Simulation summary

We ran optB86b-vdW on r2SCAN geometries on Y on Ta's site in Ta4N5 (I4/m) (remark: not checked against measurements) and found that its solution energy (against bulk Y and bulk Ta) is -0.29 eV.
We ran optB86b-vdW on r2SCAN geometries on the point defect Y_{Ti} in titanium diboride (P6/mmm, no. 191) (remark: not checked against measurements; may not be converged with the cell's size) and found that its solution energy (against bulk Y and bulk Ti) is 2.68 eV.
We ran PBEsol on r2SCAN geometries on Ta on Mo's site in Mo2C (Pbcn) (rich limits set by the pure elements or spontaneous vacancies, ignoring other compounds) (remark: not checked against measurements) and found that its solution energy (Mo-rich, Ta from bulk Ta) is -0.76 eV and its solution energy (C-rich, Ta from bulk Ta) is -1.07 eV.
We ran DD-PBE0 on r2SCAN geometries on Ir_i in amorphous Al2SiO5 (charge -1, Fermi level at mid-gap, mean over cells' lowest sites) (remark: not checked against measurements; a learned potential made the glass) and found that its solution energy (against a free Ir atom) is -0.89 eV.
We ran HSE06 on r2SCAN geometries on Ir_i in amorphous LaAlO3 (charge 0, mean over cells' lowest sites) (remark: not checked against measurements; a learned potential made the glass) and found that its solution energy (against a free Ir atom) is -3.05 eV.
When He trapped at a vacancy of Si in CoSi (P213) (He next to 7 Co and 6 Si, including the vacancy's formation, He taken from He gas, removed Si referred to the pure element) is calculated with r2SCAN+rVV10 on rescaled r2SCAN geometries (remark: not checked against measurements), the solution energy (without zero-point energy) is 4.92 eV and the solution energy (with zero-point energy from r2SCAN) is 5.02 eV.
When the point defect Ni_{Al} in purple plague (Fm-3m, no. 225) is calculated with r²SCAN (remark: not checked against measurements), the solution energy (against bulk Ni and bulk Al) is 1.36 eV.
When In_i in amorphous Hf41Si11N48 (relaxed from the largest voids, mean over sites) is calculated with PBEsol on r2SCAN geometries (remark: not checked against measurements; a learned potential made the glass), the solution energy (against bulk In) is 1.21 eV.
We ran DD-PBE0 on r2SCAN geometries on an extra Ag atom in organosilicate glass (SiCOH) with one methyl group to each Si (charge +1, Fermi level at mid-gap, mean over cells' lowest sites) (remark: not checked against measurements; the glass is a bond-switching model) and found that its solution energy (against a free Ag atom) is -0.79 eV.
When the point defect La_{Si} in titanium disilicide (Cmcm, no. 63) (the lowest of the inequivalent sites) is calculated with r²SCAN (remark: not checked against measurements), the solution energy (against bulk La and bulk Si) is 4.00 eV.
When the point defect Be_{i} in Ta2AlC (P6_3/mmc, no. 194) is calculated with optB86b-vdW on r2SCAN geometries (remark: not checked against measurements), the solution energy (against bulk Be) is 0.83 eV.
We ran optB86b-vdW on r2SCAN geometries on Ga on Ti's site in TiTaN2 (I41/amd) (an ordered alloy) (remark: not checked against measurements) and found that its solution energy (against bulk Ga and bulk Ti) is 4.20 eV.
We ran PBEsol on r2SCAN geometries on an extra Mn atom in amorphous HfSiO4 (charge +4, Fermi level at mid-gap, mean over cells' lowest sites) (remark: not checked against measurements; a learned potential made the glass; charge or spin leaves the guest in some cells) and found that its solution energy (against bulk Mn) is 4.04 eV and its solution energy (against a free Mn atom) is -0.52 eV.
When substitutional vanadium on the Si site in zirconium disilicide (Cmcm, no. 63) (the lowest of the inequivalent sites, rich limits set by the pure elements or spontaneous vacancies, ignoring other compounds) is calculated with optB86b-vdW on r2SCAN geometries (remark: not checked against measurements), the solution energy (Zr-rich, V from bulk V) is 0.24 eV and the solution energy (Si-rich, V from bulk V) is 1.24 eV.
When Br bound to the Ni vacancy in trinickel aluminide (Pm-3m, no. 221) (Br next to 8 Ni and 4 Al, including the vacancy's formation, Br taken from Br2 gas, removed Ni referred to the pure element) is calculated with RPBE on rescaled r2SCAN geometries (remark: not checked against measurements; run without spin, though r2SCAN would give the crystal moments), the solution energy (without zero-point energy) is 2.86 eV and the solution energy (with zero-point energy from r2SCAN) is 2.87 eV.
We ran optB86b-vdW on r2SCAN geometries on Rh on Ta's site in Ta4N3 (I4/mmm) (vacancy-ordered rock-salt structure, the lowest of the inequivalent sites) (remark: not checked against measurements) and found that its solution energy (against bulk Rh and bulk Ta) is 1.97 eV.